Compound; Symmetry; Case; Method; Computed electronic band gap [eV]
AlCl3; C2/m; -0.75% biaxial strain in the (001) plane; HSE06@PBE; 6.6